Calculated properties

When AgInS2 (R-3m) is calculated with PBEsol, the c44 is -4.34 GPa. We ran PBEsol on L12 ScAl3 (Pm-3m) (at 10 GPa) and found that its c44 is 104.1 GPa, its Poisson's ratio ν_H in the Hill approximation is 0.203, its longitudinal acoustic velocity (polycrystalline average) is 8.748 km/s, its shear sound speed (polycrystalline) is 5.343 km/s and its Debye temperature from elastic wave velocities is 705.7 K. Experiment gives ScAl3 (L1_2, Pm-3m) at ambient pressure a Poisson's ratio of 0.22 (298 K). When HfTa3C4 (P4/mmm) is calculated with PET-MAD-S 1.6 (machine-learned potential), the c44 is 97.22 GPa, the Poisson's ratio ν_H in the Hill approximation is 0.249, the longitudinal acoustic velocity (polycrystalline average) is 5.619 km/s, the shear sound speed (polycrystalline) is 3.246 km/s and the Debye temperature from elastic wave velocities is 476.7 K. We ran MACE-MPA-0 (machine-learned potential) on ordered In0.5Ga0.5Te (P4/mmm) and found that its c44 is 15.51 GPa, its Poisson's ratio ν_H in the Hill approximation is 0.310, its longitudinal acoustic velocity (polycrystalline average) is 3.287 km/s, its shear sound speed (polycrystalline) is 1.725 km/s and its Debye temperature from elastic wave velocities is 188.1 K. We ran PET-OMAD-S (machine-learned potential) on BeZnS2 (P3m1) and found that its c44 is 39.85 GPa, its Poisson's ratio ν_H in the Hill approximation is 0.271, its longitudinal acoustic velocity (polycrystalline average) is 6.498 km/s, its shear sound speed (polycrystalline) is 3.643 km/s and its Debye temperature from elastic wave velocities is 472.3 K. We ran PET-OMat-S (machine-learned potential) on ordered Ta0.75Nb0.25C (P4/mmm) and found that its c44 is 136.4 GPa, its Poisson's ratio ν_H in the Hill approximation is 0.262, its longitudinal acoustic velocity (polycrystalline average) is 6.562 km/s, its shear sound speed (polycrystalline) is 3.727 km/s and its Debye temperature from elastic wave velocities is 550.0 K. We ran PET-OMAD-S (machine-learned potential) on RuCoGa2 (P4/mmm) and found that its c44 is 104.5 GPa, its Poisson's ratio ν_H in the Hill approximation is 0.301, its longitudinal acoustic velocity (polycrystalline average) is 5.553 km/s, its shear sound speed (polycrystalline) is 2.960 km/s and its Debye temperature from elastic wave velocities is 424.7 K. We ran PET-OMAD-S (machine-learned potential) on CaMg2SbAs (P-3m1) (2/2 SL) and found that its c44 is 35.20 GPa, its Poisson's ratio ν_H in the Hill approximation is 0.221, its longitudinal acoustic velocity (polycrystalline average) is 4.761 km/s, its shear sound speed (polycrystalline) is 2.849 km/s and its Debye temperature from elastic wave velocities is 319.8 K. When SnSi5 (I-4m2) is calculated with PET-MAD-S 1.6 (machine-learned potential), the c44 is 56.88 GPa, the Poisson's ratio ν_H in the Hill approximation is 0.253, the Vickers hardness H_V from an empirical formula is 6.869 GPa, the longitudinal acoustic velocity (polycrystalline average) is 6.545 km/s, the shear sound speed (polycrystalline) is 3.763 km/s and the Debye temperature from elastic wave velocities is 441.9 K. When WSiC2 (R3m) is calculated with PET-OMAD-S (machine-learned potential), the c44 is 58.63 GPa, the Poisson's ratio ν_H in the Hill approximation is 0.340, the longitudinal acoustic velocity (polycrystalline average) is 6.290 km/s, the shear sound speed (polycrystalline) is 3.099 km/s and the Debye temperature from elastic wave velocities is 459.0 K. When zircon (ZrSiO4) is calculated with PET-OMAD-S (machine-learned potential), the c44 is 101.4 GPa, the Poisson's ratio ν_H in the Hill approximation is 0.297, the longitudinal acoustic velocity (polycrystalline average) is 8.603 km/s, the shear sound speed (polycrystalline) is 4.622 km/s and the Debye temperature from elastic wave velocities is 692.9 K. Measurements on ZrSiO4 (I41/amd) find a C44 of 113.3 GPa (zircon), a Poisson's ratio of 0.25 (zircon, 298 K), a longitudinal speed of sound of 8.935 km/s (zircon, single crystal, 298 K, Hill average from single-crystal elastic constants, ultrasonic pulse), a transverse speed of sound of 4.828 km/s (zircon, single crystal, 298 K, Hill average from single-crystal elastic constants, ultrasonic pulse) and a Debye temperature of 725 K (zircon, derived from elastic constants). When Zr2TiC3 (I4/mmm) is calculated with PET-OMAD-S (machine-learned potential), the c44 is 125.4 GPa, the Poisson's ratio ν_H in the Hill approximation is 0.216, the longitudinal acoustic velocity (polycrystalline average) is 8.237 km/s, the shear sound speed (polycrystalline) is 4.958 km/s and the Debye temperature from elastic wave velocities is 715.6 K.